First-principles data

r²SCAN predicts that tetragonal Ni₂Pd₄AgBi (P4/mmm) has a volume of 15.4 Å³/atom.

r²SCAN gives trigonal CaCoTeO₆ (P312) (remark: doubtful) a density of states within about 0.4 eV of the Fermi level of 0.205 states/eV per atom.

PET-OMat-S (machine-learned potential) predicts that a neutral Ta vacancy (V_Ta) in tetragonal ZrTi₂TaGe₂ (P4mm) (24-site supercell, all Δμ = 0 relative to the elemental phases) has a formation energy of 2.77 eV.

mBEEF predicts that a neutral Na-on-Ag antisite (Na_Ag) in tetragonal Na₂AgPO₄ (I-42m) (32-site supercell, all Δμ = 0 relative to the elemental phases) (remark: doubtful: it includes the strain energy of another functional's geometry) has a formation energy of -2.96 eV.